First-principles data

1. Ta7Ir (space group Im-3m): vdW-DF-C09 polycrystalline Poisson's ratio ν (Hill average) 0.381, polycrystalline P-wave velocity 4.216 km s⁻¹, transverse elastic wave velocity in the polycrystal 1.851 km s⁻¹, Debye temperature Θ_D from the average sound velocity 241.7 K
2. orthorhombic Cu2 Ge1 Te3 (space group Imm2), at 2 GPa: r2SCAN+rVV10+SOC computed VBM–CBM gap 0.00 eV
3. HfTaNb2Ni4Si8 (space group I4mm), spins ferromagnetic: PBEsol unit-cell edge length a 5.052 angstrom, lattice constant c 17.21 angstrom, crystal density 7.597 g cm⁻³, average nearest-neighbor distance ⟨d_NN⟩ 2.440 angstrom
4. monoclinic F8 Ge2 Zr1 (space group C2/m), +1% uniaxial strain along [010]: r2SCAN+rVV10 unit-cell edge length a 9.184 angstrom, b 7.322 angstrom, lattice constant c 5.046 angstrom, crystal density 3.930 g cm⁻³, average nearest-neighbor distance ⟨d_NN⟩ 1.962 angstrom, d_min(Zr–first shell) 2.018 angstrom
5. hexagonal Mn3Ge (space group P63/mmc): r2SCAN magnetic moment per atom 2.62 μB/atom; vs experimental value: Mn3Ge (D0_22, I4/mmm): saturation moment per atom 0.23 μB (298 K, composition Mn3.4Ge)
6. Ga4Al4TeSe7 (space group P3m1), +0.75% biaxial strain in the (0001) plane: r2SCAN+D3(BJ) computed minimum direct energy gap 1.479 eV
7. trigonal C9 Si7 (space group P3m1): SevenNet-l3i5 (machine-learned potential) (remark: without LO-TO splitting) ω_max(Γ) 1102 cm-1
8. orthorhombic B4 Mn1 (space group Pnnm), +2.25% uniaxial strain along [100], other dimensions held: r2SCAN R(589 nm) 39.39 %, n(589 nm) 3.840, absorption index k at 589 nm 1.385, n(193 nm) 2.088, absorption index k at 193 nm 1.923